{"formula": "In₆Se₃S₂", "sg": "C2/m, #12", "xc": "DFT-r2SCAN", "lattice constant a [Å]": 6.947, "lattice constant b [Å]": 4.011, "lattice constant c [Å]": 20.50}
{"formula": "Ba₂LaFe₃O₉", "sg": "P3̄m1, #164", "case": "neutral vacancy on the barium sublattice (VBa), 45-atom supercell, elemental reference states", "xc": "DFT-r2SCAN", "formation energy [eV]": 7.92}
{"formula": "CsKPb₂Bi₂", "sg": "Cm, #8", "xc": "vdW-DF-cx", "density of states within about 0.4 eV of the Fermi level [states/eV per atom]": 0.161}
{"formula": "Cd5SSe4", "sg": "Immm", "case": "(100) surface, 7.9 Å film", "xc": "DFT-PBEsol", "electron affinity [eV]": 5.02}
{"formula": "Y₂CI₂", "sg": "P3̄m1, #164", "case": "nanosheet, 1-layer", "xc": "optB86b-vdW", "electron effective mass [m_e]": 0.31}
{"formula": "YNi₂B₂C", "sg": "I4/mmm, #139", "case": "(100) facet, 5.3 Å thick film", "xc": "DFT (LDA)", "work function [eV]": 4.27}
{"formula": "SnTeS₄", "sg": "Pmn2₁, #31", "case": "nanosheet, 3-layer stack", "xc": "DFT (LDA)", "calculated smallest direct gap [eV]": 1.030}
{"formula": "Cu₂ZrSSeTe", "sg": "C2/m, #12", "case": "(001) facet, 7.0 Å thick film", "xc": "DFT-PBEsol", "electron affinity [eV]": 4.03}
{"formula": "LaHCl₂", "sg": "R3m, #160", "xc": "HSE06+D3", "volume [Å³/atom]": 23.1}
{"formula": "hexagonal delafossite YCuO₂", "case": "copper-site sodium (NaCu), site fraction 1/8", "xc": "DFT-r2SCAN", "lattice constant a [Å]": 3.519, "lattice constant c [Å]": 11.53, "mean distance from the doped site to its 2 nearest neighbours [Å]": 2.077, "change in volume per atom [%]": 0.923}
{"formula": "Nb₂VWC₃", "sg": "R3m, #160", "case": "neutral vacancy on the vanadium sublattice (v_V), 28-atom supercell, elemental reference states", "xc": "r2SCAN+D3(BJ)-ATM+SOC", "remark": "doubtful: it includes the strain energy of another functional's geometry", "formation energy [eV]": 3.89}
{"formula": "Al₂Ge₂O₇", "sg": "C2/c, #15", "xc": "WC", "remark": "doubtful: it includes the strain energy of another functional's geometry", "formation energy [eV/atom]": -2.27}
{"formula": "MnP-type NiSi", "sg": "Pnma, #62", "case": "(001) facet, 11.0 Å thick film", "xc": "r2SCAN+rVV10", "calculated band gap [eV]": 0.00, "experimental value": "bulk NiSi (Pnma): band gap 0 eV (metallic, no gap)"}
{"formula": "Cd₂Zn₂S₃Se", "sg": "Cm, #8", "xc": "SOGGA11", "formation energy [eV/atom]": -0.58}
{"formula": "Zn₃Mo₂O₉", "sg": "P2₁/m, #11", "case": "molybdenum-site arsenic (AsMo) (site 2 of 2), site fraction 1/4", "xc": "DFT (LDA)", "remark": "doubtful: it includes the strain energy of another functional's geometry", "substitution energy [eV]": 5.25}
{"formula": "Ta₄CN₃", "sg": "P6̄m2, #187", "case": "nitrogen-site arsenic (AsN) (site 1 of 2), site fraction 1/12", "xc": "MACE-MPA-0 (machine-learned potential)", "substitution energy [eV]": 4.58}
{"formula": "IrSbAs", "sg": "P2₁/c, #14", "case": "(001) facet, 14.7 Å thick film", "xc": "DFT-PBEsol", "surface energy [J/m2]": 1.31}
{"formula": "Sr2InGa3S8", "sg": "P222", "xc": "DFT-PBEsol", "formation energy [eV/atom]": -1.13}
{"formula": "Al7P2As5", "sg": "Imm2", "xc": "rMS-RPBEl", "calculated widest gap near the Fermi level [eV]": 1.567, "calculated gap between filled and empty levels [eV]": 1.567}
{"formula": "Ta₄SnC₂As", "sg": "P6̄m2, #187", "case": "tantalum-site tungsten (WTa) (site 1 of 2), site fraction 1/16", "xc": "DFT-r2SCAN", "substitution energy [eV]": 1.64}
{"formula": "ScZr4Se8", "sg": "R-3m", "xc": "DFT-r2SCAN", "lattice constant a [Å]": 7.534, "lattice constant c [Å]": 19.18}
{"formula": "Ag₂Cr₂O₇", "sg": "P1̄, #2", "case": "silver-site magnesium (MgAg) (5-fold site), site fraction 1/8", "xc": "DD-r2SCANH", "remark": "doubtful", "calculated widest gap near the Fermi level [eV]": 1.709}
{"formula": "ZnInNO", "sg": "Pca2₁, #29", "xc": "mBEEF", "remark": "doubtful: it includes the strain energy of another functional's geometry", "formation energy [eV/atom]": -0.77}
{"formula": "Y₂IrIn", "sg": "P4/mmm, #123", "case": "(110) facet, 4.9 Å thick film", "xc": "DFT-HSE06", "calculated band gap [eV]": 0.00}
{"formula": "Ti2InN", "sg": "R-3m", "case": "(11-20) surface, 7.7 Å film", "xc": "DFT-PBEsol", "surface energy [J/m2]": 1.95}
{"formula": "beta-WP₂", "case": "tungsten-site strontium (SrW), site fraction 1/12", "xc": "DFT-r2SCAN", "lattice constant a [Å]": 3.244, "lattice constant b [Å]": 11.28, "lattice constant c [Å]": 5.035, "mean distance from the doped site to its 7 nearest neighbours [Å]": 2.770, "change in volume per atom [%]": 3.852}
{"formula": "CsTiO₆I", "sg": "P312, #149", "case": "neutral vacancy on the oxygen sublattice (VO), periodic cell with 27 atoms", "xc": "DFT-HSE06", "mean outward shift of the defect site's first shell of neighbours [Å]": 0.204, "largest shift of a host atom [Å]": 0.562}
{"formula": "Ba₄Mg₃ZnGe₄", "sg": "Imm2, #44", "xc": "SevenNet-0 (machine-learned potential)", "volume [Å³/atom]": 30.9}
{"formula": "Ga₄Al₂N₅P", "sg": "Cm, #8", "case": "neutral vacancy on the nitrogen sublattice (VN) (site 3 of 5), periodic cell with 36 atoms", "xc": "DFT-HSE06", "calculated widest gap near the Fermi level [eV]": 0.536, "calculated gap between filled and empty levels [eV]": 0.536, "net spin moment of the cell [μB]": 1, "largest spin moment on one atom [μB]": 0.102}
{"formula": "TiSi3C4", "sg": "Cm", "xc": "OFR2", "hole mass (harmonic mean over directions) [m_e]": 1.203}
{"formula": "La₃NiCu₃", "sg": "P1̄, #2", "xc": "mBEEF", "density of states within about 0.4 eV of the Fermi level [states/eV per atom]": 0.727}
{"formula": "Ta4FeCo", "sg": "I422", "case": "neutral Ta-on-Fe antisite, 24-atom cell", "xc": "DFT-PBEsol", "density of states within about 0.4 eV of the Fermi level [states/eV per atom]": 0.990}